According to GGA-PBEsol, MoN<sub>4</sub>Nb<sub>2</sub>Ti in P-6m2, hexagonal (remark: doubtful: it includes the strain energy of another functional's geometry) has an E<sub>form</sub> of -1.4 eV/atom.
According to DFT-LDA, a free-standing 2D crystal of ordered HfSe<sub>0.25</sub>S<sub>1.75</sub> has an E<sub>form</sub> of -1.6 eV/atom.
At the PET-MAD-S 1.6+D3(BJ) (machine-learned potential) level, BrCs<sub>2</sub>I<sub>5</sub>Ti in I4mm, tetragonal shows an E<sub>form</sub> of -1.6 eV/atom.
At the r²SCAN level, MnP-type NiSi (remark: doubtful: it includes the strain energy of another functional's geometry) shows an E<sub>form</sub> of -0.5 eV/atom. In experiments on it, the formation enthalpy is -89.6 kJ/mol (298 K).